DFT results

Crystal; Space group; Case; Method; Remark; Result
the aqueous cleavage of the Hf-O bond of Hf(OH)3-OSi(OH)3 (a cluster model of a silicate of Hf) by acid hydrolysis with H3O⁺; -; 3 further explicit waters, etchant at 1 mol/L, hydrolysis; LC-ωPBE-D3(BJ)/SMD//B3LYP-D4; "this method missed its lab check; includes the metal's uptake of water; the metal may hold too few waters; forms with a further bridge, which can be much lower, were left out"; Gibbs energy of the activated complex for hafnium–oxygen bond rupture minus that of the isolated reactants at 25 °C -0.2 kJ/mol
wurtzite beryllia; -; Be-site La (La_Be), q = +1; HSE06 hybrid DFT; -; "La-O bond length (3 nearest O atoms) 2.11 Å; La–O stretching force constant for the 3 nearest O neighbors 16.4 eV/Å²; separation between lanthanum and its 4th closest neighboring oxygen atom 2.13 Å; La–O stretching force constant for the 4th nearest O atom 15.1 eV/Å²"
GaAlSb2; P-4m2; interstitial Mg, an ordered alloy, with the pure elements as reservoirs; r2SCAN+rVV10 with HSE06 band edges; "a lower state may be missing; the guest may have taken a host atom's site; not checked against measurements"; "midgap formation energy 0.98 eV; defect charge state q (EF at midgap) 0.00 e"
amorphous oxide with a metal composition of In:Ga:Zn = 1:1:4; -; "Zn atom (neighbours O at 1.88, 2.01 and 2.02 Å; H at 1.63 Å; nearest metal Zn at 2.72 Å; 1.63 Å from the defect) at an O vacancy with one H 3.4 Å away (charge -1; as H on metal; the missing O was bonded to 1 Ga and 2 Zn; the metals nearest to the vacant site are Zn at 1.6 Å, Zn at 1.7 Å, Zn at 2.1 Å, Zn at 2.2 Å and Zn at 3.3 Å)"; r2SCAN ΔSCF; "not checked against measurements; a learned potential made the glass; it may ionize in a larger cell; metals trap two of the electrons, and in HSE06 such forms are almost never as stable as charge +1; includes a lasting rearrangement of the glass; without the cell's charged background, about 0.2 eV higher per unit of positive charge"; ΔBE(Zn 2p) relative to the Zn mean in the defect-free film 0.23 eV